DFT results

Q: What does rev-vdW-DF2//r²SCAN+rVV10 give for the removal of one surface atom as H2O(g) on HBr-treated Al2O3(1-102) (alpha phase, bare before treatment, 6.6 molecules adsorbed per nm²) (1.22 nm^2 surface supercell) (remark: not checked against measurements; a rebuilt layer, which a real surface needn't reach; an upper bound)?
A: The removal energy (at the easiest site found, with any ligands taken from the surface) is 2.40 eV.

Task: estimate the rev-vdW-DF2//r²SCAN+rVV10 result for the removal of one surface atom as TiCl4(g) on reconstructed clean C54-TiSi2(001) after adsorption of 7.7 Cl per nm² (1.57 nm^2 surface supercell) (remark: not checked against measurements; a rebuilt layer, which a real surface needn't reach; an upper bound).
Answer: removal energy (at the easiest site found, with any ligands taken from the surface) 1.62 eV

Task: estimate the RPBE//r²SCAN+rVV10 result for the removal of one surface atom as GaF3(g) on GaN(0001) at θ(F) = 0.75 ML with respect to top-layer Ga, with 1.9 × 10¹⁴ HF cm⁻² adsorbed (1.05 nm^2 surface supercell) (remark: not checked against measurements; a rebuilt layer, which a real surface needn't reach; an upper bound; the polar slab has an unscreened field).
Answer: removal energy (at the easiest site found, with any ligands taken from the surface) 2.96 eV

Q: What does r²SCAN+rVV10 give for the removal of one surface atom as SiS(g) on initially bare NiSi(010) surface (Pnma, shortest axis b) at an adsorbed S coverage of 0.9 nm⁻² (1.13 nm^2 surface supercell) (remark: not checked against measurements; a rebuilt layer, which a real surface needn't reach; an upper bound; the starting surface has a lower form)?
A: The removal energy (at the easiest site found, with any ligands taken from the surface) is 4.75 eV.

Q: What does RPBE//r²SCAN+rVV10 give for the removal of one surface atom as GeCl2(g) on Ge(110), with one H on each top Ge atom, after replacing 4.4 H per nm² by Cl (1.36 nm² cell) (remark: not checked against measurements; an upper bound)?
A: The removal energy (at the easiest site found, with any ligands taken from the surface) is 1.62 eV.

Task: estimate the rev-vdW-DF2//r²SCAN+rVV10 result for the removal of one surface atom as Au(g) on Cl adsorbed on clean Au(100), coverage 5.9 nm⁻² (1.34 nm^2 surface supercell) (remark: not checked against measurements; an upper bound).
Answer: removal energy (at the easiest site found, with any ligands taken from the surface) 3.65 eV

Q: What does RPBE//r²SCAN+rVV10 give for the removal of one surface atom as ZrO2(g) on O-substituted ZrN(100) (9.5 N per nm² replaced, starting from the bare surface) (0.84 nm^2 surface supercell) (remark: not checked against measurements; an upper bound)?
A: The removal energy (at the easiest site found, with any ligands taken from the surface) is 7.09 eV.

Task: estimate the r²SCAN+rVV10 result for the removal of one surface atom as SrCl2(g) on tetragonal SrTiO3(001), SrO-ended, hydroxylated and restructured, bearing OH bridged between two Sr as well as lattice OH, with 5.0 HCl nm⁻² adsorbed (1.21 nm^2 surface supercell) (remark: not checked against measurements; a rebuilt layer, which a real surface needn't reach; an upper bound).
Answer: removal energy (at the easiest site found, with any ligands taken from the surface) 4.27 eV

Q: What does rev-vdW-DF2//r²SCAN+rVV10 give for the removal of one surface atom as Cu(g) on F adsorbed on clean Cu(100), coverage 1.0 nm⁻² (1.01 nm^2 surface supercell) (remark: not checked against measurements; an upper bound)?
A: The removal energy (at the easiest site found, with any ligands taken from the surface) is 3.93 eV.